compound	symmetry	case	method	remark	result	lab value
Cd5HgS3Se3	Cm	+3% (001) biaxial strain, out-of-plane dimension fixed	DFT-PBE	-	hole effective mass mh* harmonically averaged over directions 0.131 m_e; elastic strain energy 15.72 meV per atom; average in-plane stress (tensile positive) 2.750 GPa	-
Ga8PAs7	Cm	[001]–[010] shear strain: +3.6%	SCAN	-	hole effective mass mh* harmonically averaged over directions 0.085 m_e	-
MgSn5O6	P4mm	(001) biaxial strain, ε = +1.2%	PBE+D3(BJ)	-	hole effective mass mh* harmonically averaged over directions 1.642 m_e; elastic strain energy 2.380 meV per atom; average in-plane stress (tensile positive) 1.926 GPa	-
In5P4As	I-4	-	PBE+D3	-	hole effective mass mh* harmonically averaged over directions 0.078 m_e; GH 29.56 GPa; isotropic Young's modulus in the Voigt–Reuss–Hill (VRH) scheme 76.30 GPa; C11 93.52 GPa; C12 40.51 GPa	-
Ge3SiO8	C2/m	uniaxial strain ε = +1% along [001]	LAK	-	hole effective mass mh* harmonically averaged over directions 1.339 m_e; elastic strain energy 0.586 meV per atom; uniaxial tensile stress (negative in compression) 2.806 GPa	-
WMo3S8	P-6m2	(0001) biaxial strain, ε = +2%	DFT-PBE	-	hole effective mass mh* harmonically averaged over directions 0.619 m_e	-
GaAlP2	Pmn21	on the lattice of GaAlAs2	DFT-PBE	-	hole effective mass mh* harmonically averaged over directions 0.211 m_e	-
GeSi2N4	P21/m	uniaxial strain ε = +1% along [001]	GFN1-xTB (tight binding)	-	hole effective mass mh* harmonically averaged over directions 2.141 m_e; elastic strain energy 0.776 meV per atom; uniaxial tensile stress (negative in compression) 2.111 GPa	-
KNaO8I2	R-3m	-	DFT-PBEsol	doubtful	hole effective mass mh* harmonically averaged over directions 4.074 m_e	-
silicon carbide	P-6m2	uniaxial strain ε = +2% along [1-100]	DFT-PBEsol	doubtful	hole effective mass mh* harmonically averaged over directions 0.716 m_e	unstrained SiC (alpha, wurtzite, P63mc): hole mass = 1 m_e (300 K)
Ga3AlN4	R-3m	+1.5% biaxial strain in the (0001) plane, other dimensions held	rVV10	-	hole effective mass mh* harmonically averaged over directions 0.736 m_e	-
scheelite-type sodium perrhenate	-	-	mBJ	doubtful	hole effective mass mh* harmonically averaged over directions 5.210 m_e	-